Computed values

| Formula | Symmetry | Case | Method | Remark | Result |
|---|---|---|---|---|---|
| Bi2 Ge1 S1 | I$\bar{4}$2d | - | GGA-PBEsol | - | atomic volume 32.8 A^3/atom |
| B6 Hf2 Y1 | P6/mmm | at the lattice parameters of ScHf$_{2}$B$_{6}$ | mBEEF | - | density of states N(E) averaged over approximately E$_{F}$ ± 0.2 eV 0.141 states/eV per atom |
| Al1 Au1 Ti1 | P$\bar{6}$2m | at the lattice parameters of TiIrAl | GGA-PBEsol | - | resistivity ρ at 300 K 120.3 micro-ohm cm |
| I6 V1 Zr1 | P$\bar{3}$1m | - | HSE06+D3(BJ) | not the ground state | maximum local spin moment 2.585 μB |